Calculated properties

According to r2SCAN, magnesium nickel sulfide (Mg₄NiS₅) [No. 166] (remark: the magnetic order is undecided) has a highest magnetic moment on any atom of 1.48 μ_B, a μ0M of 0.14 T and an energy of the lowest non-ferromagnetic order relative to the ferromagnetic state of 0.0 meV per magnetic atom.
At the r2SCAN level, PaO2 [Fm-3m] shows a ΔEf of -3.83 eV per atom.
At the r2SCAN level, the Zr-Au-Pb compound Zr₆AuPb [No. 200] shows a net spin moment of 0.00 μB/atom.
According to HSE06+D3, KPd2O3 [R-3m] has a theoretical minimum direct band gap of 2.32 eV and a mass density of 5.21 g/cm3.
At the r2SCAN level, BaMn2(PO4)2 [P1] shows a ΔEf of -2.59 eV per atom.
At the PBE level, barium gadolinium tantalum selenide (Ba₂GdTaSe₆) [No. 14] shows a ΔEf of -1.55 eV per atom.
According to r2SCAN+U, manganese tungsten chloride (MnWCl₅) [No. 20] has a volume per atom of 27.5 Å³ per atom.
At the HSE06 level, SrTa₂O₃(BO₃)₂ [No. 155] shows a theoretical minimum direct band gap of 5.55 eV.
According to HSE06, AlCrO4H2 [P-3m1] has a theoretical minimum direct band gap of 5.34 eV.
At the HSE06 level, lutetium hafnium niobium oxide (LuHfNbO₆) [No. 9] shows a theoretical minimum direct band gap of 5.05 eV, a mass density of 8.59 g/cm3 and a decomposition energy (negative if stable) of 42 meV per atom.
At the r2SCAN+rVV10 level, the K-Li-Bi compound KLi₂Bi [No. 225] shows a mass density of 4.48 g/cm3, a decomposition energy (negative if stable) of 46 meV per atom and an energy of cohesion of 2.23 eV per atom.
At the HSE06 level, Cr₃O₄(OH)₂ [No. 12] shows an electronic band gap at the HSE06 level of 0.00 eV.